crystal, symmetry, theory, result
LiAu2I3, Fmmm, r2SCAN, high-frequency relative permittivity 5.54
CdCsScTe3, Cmcm, r2SCAN, high-frequency relative permittivity 7.01
LiN2Pa, I41/amd, r2SCAN, high-frequency relative permittivity 7.52; min. optical phonon freq. (Γ point) 129 cm^-1; highest zone-centre vibrational frequency including the LO shift 735 cm^-1; frequency of the softest polar mode 214 cm^-1; Δn(0) 1.15
Rb2TiMo3O12, R32, r2SCAN, high-frequency relative permittivity 4.72; minimum optical vibrational frequency 28 cm^-1; highest zone-centre vibrational frequency including the LO shift 943 cm^-1; highest principal index of refraction 2.28; largest principal Born effective charge of Mo 9.76 e